Computed values

LDA gives the V_Ni[0] defect (4-fold site) in HfZrTiPdNi3As4 (No. 1) (33-atom cell) a theoretical gap between filled and empty levels of 0.000 eV. sX-LDA predicts that the Sn_Se defect in sphalerite ZnSe (1 in 16) has a theoretical gap between filled and empty levels of 0.000 eV, a net spin moment of the cell of 2 μB and a largest spin moment on one atom of 0.650 μB.